Computed values

monoclinic Ag3(PO4)2 (P2_1/c, #14) by r2SCAN shifted to the HSE06 gap => n∞ 2.87, electronic dielectric constant 8.22, refractive index at 589 nm 3.25, zero-frequency electronic birefringence Δn(0) 0.768, optical anisotropy Δn (589 nm) 0.188, photon energy at which the direct absorption coefficient reaches 1 μm⁻¹ 1.58 eV
monoclinic Y2CuB4O10 (P2_1/c, #14) by r2SCAN shifted to the HSE06 gap => n∞ 1.80, electronic dielectric constant 3.23, refractive index at 589 nm 1.82, zero-frequency electronic birefringence Δn(0) 0.051, optical anisotropy Δn (589 nm) 0.057, Abbe's number 59
monoclinic Li4ZnCl6 (Cc, #9) by r2SCAN shifted to the HSE06 gap => n∞ 1.63, electronic dielectric constant 2.66, refractive index at 589 nm 1.65, zero-frequency electronic birefringence Δn(0) 0.015, optical anisotropy Δn (589 nm) 0.016, Abbe's number 48
Cs3Sc2NpSe6 (C2/m) by r2SCAN+rVV10 shifted to the HSE06 gap => n∞ 2.39, electronic dielectric constant 5.73, refractive index at 589 nm 2.74, zero-frequency electronic birefringence Δn(0) 0.200, optical anisotropy Δn (589 nm) 0.528, photon energy at which the direct absorption coefficient reaches 1 μm⁻¹ 1.85 eV
Sc3NpS6 (P21/m) by r2SCAN shifted to the HSE06 gap => n∞ 2.90, electronic dielectric constant 8.40, refractive index at 589 nm 2.99, zero-frequency electronic birefringence Δn(0) 0.347, optical anisotropy Δn (589 nm) 0.315, photon energy at which the direct absorption coefficient reaches 1 μm⁻¹ 1.04 eV
cubic Lu2Sn2O7 (lutetium stannate) (Fd-3m, #227) by r2SCAN shifted to the HSE06 gap => n∞ 1.96, electronic dielectric constant 3.85, refractive index at 589 nm 1.99, Abbe's number 43, photon energy at which the direct absorption coefficient reaches 1 μm⁻¹ 4.89 eV, calculated onset energy in excess of the band gap Eg 0.47 eV
hexagonal HfS2 (hafnium disulfide) (P6_3/mmc, #194) by r2SCAN+rVV10 shifted to the HSE06 gap => n∞ 2.63, electronic dielectric constant 6.93, refractive index at 589 nm 2.93, zero-frequency electronic birefringence Δn(0) 0.347, optical anisotropy Δn (589 nm) 0.451, photon energy at which the direct absorption coefficient reaches 1 μm⁻¹ 2.61 eV [experiment: HfS2 (CdI2 type, P-3m1): electronic permittivity 5.3 (in the basal plane, 298 K, infrared reflectance); HfS2 (P-3m1): refractive index 2.49]
wolframite-type gallium tantalate by r2SCAN shifted to the HSE06 gap => n∞ 2.09, electronic dielectric constant 4.35, refractive index at 589 nm 2.13, zero-frequency electronic birefringence Δn(0) 0.089, optical anisotropy Δn (589 nm) 0.096, Abbe's number 37